DFT results

According to r2SCAN, a complex of an O interstitial and an Al vacancy in AlCu3 (space group Pmmn, orthorhombic) (axes labelled so that a is shorter than b) (remark: not checked against measurements; a lower pair with a displaced host atom isn't counted; only metastable, as the same atoms are lower as a pair) has a relative formation energy of O (most stable site = 0) under extreme Cu-rich conditions, at which a native defect forms at no energy cost of 0.75 eV, a relative formation energy of O (most stable site = 0) under extreme Al-rich conditions, at which a native defect forms at no energy cost of 1.42 eV and a formation energy relative to the most stable O site, at the midpoint of the chemical potential range of 1.05 eV.
According to r2SCAN, a complex of an O interstitial and an Al vacancy in LuAl3 (space group Pm-3m, cubic) (in a hole beside the vacant site) (remark: not checked against measurements) has a relative formation energy of O (most stable site = 0) under extreme Al-rich conditions, at which a native defect forms at no energy cost of 1.81 eV, a relative formation energy of O (most stable site = 0) under extreme Lu-rich conditions, at which a native defect forms at no energy cost of 0.52 eV and a formation energy relative to the most stable O site, at the midpoint of the chemical potential range of 1.02 eV.
At the r2SCAN level, a complex of an O interstitial and an Al vacancy in zirconium trialuminide (space group I4/mmm, tetragonal) (V_Al at Wyckoff 4d, D0₂₃ (Al3Zr-type)) (remark: not checked against measurements) shows a relative formation energy of O (most stable site = 0) under extreme Al-rich conditions, at which a native defect forms at no energy cost of 3.00 eV, a relative formation energy of O (most stable site = 0) under extreme Zr-rich conditions, at which a native defect forms at no energy cost of 1.29 eV and a formation energy relative to the most stable O site, at the midpoint of the chemical potential range of 1.76 eV.